DFT results

compound; case; theory; lowest optical-branch frequency at the BZ center (negative for an imaginary mode) [cm-1]
CdI2-type hafnium diselenide; (0001) plane strained biaxially by +1.5%; PBE+D3(BJ); 99.80